Calculated properties

Compound & Symmetry & Theory & Result \\
\hline
ilmenite-type MnCoO3 & - & r²SCAN+U & average on-site IFC (Co) 181 N/m; average on-site IFC (Mn) 455 N/m; average on-site IFC (O) 234 N/m \\
hafnium metal & P6/mmm & r²SCAN & average on-site IFC (Hf) 130 N/m \\
GaInAg2Te4 & I-4 & r²SCAN+rVV10 & average on-site IFC (Ag) 52 N/m; average on-site IFC (In) 114 N/m; average on-site IFC (Ga) 122 N/m; average on-site IFC (Te) 114 N/m \\
α-quartz-type GaAsO4 & P3121 & r²SCAN & average on-site IFC (Ga) 376 N/m; average on-site IFC (As) 813 N/m; average on-site IFC (O) 307 N/m \\
CuCoFeF6 & P42nm & r²SCAN+U & average on-site IFC (Cu) 178 N/m; average on-site IFC (Co) 205 N/m; average on-site IFC (Fe) 203 N/m; average on-site IFC (F) 104 N/m \\
ordered InAs0.75P0.25 & P-43m & r²SCAN+rVV10 & average on-site IFC (In) 134 N/m; average on-site IFC (As) 156 N/m; average on-site IFC (P) 155 N/m \\
β-germanium(IV) selenide & - & r²SCAN+rVV10 & average on-site IFC (Ge) 222 N/m; average on-site IFC (Se) 127 N/m \\
HgSbP & P3m1 & r²SCAN+rVV10 & average on-site IFC (Hg) 38 N/m; average on-site IFC (Sb) 96 N/m; average on-site IFC (P) 86 N/m \\
wurtzite aluminium antimonide & - & r²SCAN+rVV10 & average on-site IFC (Al) 133 N/m; average on-site IFC (Sb) 147 N/m \\
MgSi23 & Pm-3n & r²SCAN & average on-site IFC (Mg) 11 N/m; average on-site IFC (Si) 198 N/m \\
MnCu2AgSe4 & I-42m & r²SCAN & average on-site IFC (Ag) 58 N/m; average on-site IFC (Cu) 82 N/m; average on-site IFC (Mn) 138 N/m; average on-site IFC (Se) 109 N/m \\
VMnLa2O6 & P21/c & r²SCAN+U & average on-site IFC (La) 170 N/m; average on-site IFC (Mn) 168 N/m; average on-site IFC (V) 327 N/m; average on-site IFC (O) 144 N/m \\
bismuth vanadium tetraoxide & Pbcn & r²SCAN & average on-site IFC (Bi) 134 N/m; average on-site IFC (V) 713 N/m; average on-site IFC (O) 211 N/m \\
dipotassium dimolybdate & P-1 & r²SCAN & average on-site IFC (K) 39 N/m; average on-site IFC (Mo) 870 N/m; average on-site IFC (O) 257 N/m \\
UNaI4Cl2 & C2 & r²SCAN+U & average on-site IFC (Na) 17 N/m; average on-site IFC (U) 250 N/m; average on-site IFC (I) 50 N/m; average on-site IFC (Cl) 59 N/m \\
RhFeF6 & R-3 & r²SCAN+U & average on-site IFC (Fe) 301 N/m; average on-site IFC (Rh) 576 N/m; average on-site IFC (F) 151 N/m \\
AuLa3GeSe7 & P63 & r²SCAN+rVV10 & average on-site IFC (La) 101 N/m; average on-site IFC (Au) 91 N/m; average on-site IFC (Ge) 215 N/m; average on-site IFC (Se) 106 N/m \\
CuNiSb2 & P-3m1 & r²SCAN & average on-site IFC (Ni) 114 N/m; average on-site IFC (Cu) 69 N/m; average on-site IFC (Sb) 113 N/m \\
Sn3In4O12 & P1 & r²SCAN & average on-site IFC (In) 252 N/m; average on-site IFC (Sn) 379 N/m; average on-site IFC (O) 209 N/m \\
BiMg2FeO6 & R3 & r²SCAN+U & average on-site IFC (Bi) 465 N/m; average on-site IFC (Mg) 168 N/m; average on-site IFC (Fe) 219 N/m; average on-site IFC (O) 189 N/m \\
RhMnCa2O6 & P21/m & r²SCAN+U & average on-site IFC (Ca) 133 N/m; average on-site IFC (Mn) 310 N/m; average on-site IFC (Rh) 464 N/m; average on-site IFC (O) 173 N/m \\
AuCs2H5 & I4mm & r²SCAN & average on-site IFC (Cs) 23 N/m; average on-site IFC (Au) 359 N/m; average on-site IFC (H) 79 N/m \\
orthorhombic diantimony triselenide & - & r²SCAN+rVV10 & average on-site IFC (Sb) 95 N/m; average on-site IFC (Se) 87 N/m \\
InAsO4 & I41/amd & r²SCAN & average on-site IFC (In) 211 N/m; average on-site IFC (As) 775 N/m; average on-site IFC (O) 270 N/m \\